Simulation summary

Crystal  Space group  Method  Formation energy per atom [eV per atom]
Rb2Pb2Se3  C2/c, no. 15  r2SCAN+rVV10  -0.95